Calculated properties

VSnSSe3 (space group Pm), sheet, 2 layers by DFT (LDA) → density of states within about 0.2 eV of the Fermi level 0.571 states/eV per atom, largest spin moment on one atom 0.876 μB
Mg2PtSn (space group P63/mmc), (0001) surface, 16.9 Å film by DFT-PBEsol (remark: doubtful) → density of states within about 0.2 eV of the Fermi level 0.300 states/eV per atom
Heusler TiCo2Si by DFT-PBEsol → density of states within about 0.2 eV of the Fermi level 0.456 states/eV per atom, mean Fermi velocity 2.469 10⁵ m/s, spin polarisation near the Fermi level 18.08 %, largest spin moment on one atom 0.987 μB
MgLaZn2In (space group I-4m2) by r2SCAN+D4+SOC → density of states within about 0.2 eV of the Fermi level 0.509 states/eV per atom
ScNiAl (space group P-62m), (10-10) surface plane, 11.8 Å film by DFT-PBEsol (remark: doubtful) → density of states within about 0.2 eV of the Fermi level 0.863 states/eV per atom
Ca2AlSi (space group Amm2), (010) surface plane, 15.5 Å film by DFT-PBEsol → density of states within about 0.2 eV of the Fermi level 0.500 states/eV per atom
BaSrZnAl (space group R3m), (11-20) surface plane, 6.7 Å film by DFT-HSE06 → density of states within about 0.2 eV of the Fermi level 0.939 states/eV per atom
Mg6Ir2Ag (space group P-3m1) by DFT-r2SCAN → density of states within about 0.2 eV of the Fermi level 0.406 states/eV per atom
HoPdBi (space group F-43m) by MGGAC → density of states within about 0.2 eV of the Fermi level 2.508 states/eV per atom, mean Fermi velocity 0.856 10⁵ m/s, spin polarisation near the Fermi level -88.36 %, largest spin moment on one atom 3.550 μB
Ta3V2Mo3 (space group Immm), (010) surface plane, 11.2 Å film by DFT-PBEsol → density of states within about 0.2 eV of the Fermi level 0.940 states/eV per atom
Pd3Te2 (space group Cmcm), (110) surface plane, 11.1 Å film by OFR2 (remark: doubtful) → density of states within about 0.2 eV of the Fermi level 0.514 states/eV per atom
CaMgLaAg (space group P4mm) by DFT-PBEsol → density of states within about 0.2 eV of the Fermi level 0.823 states/eV per atom, mean Fermi velocity 3.393 10⁵ m/s